Calculated properties

formula, symmetry, method, density of states within about 0.2 eV of the Fermi energy [states/eV per atom]
Os₂BSb, P2₁, r2SCAN, 0.671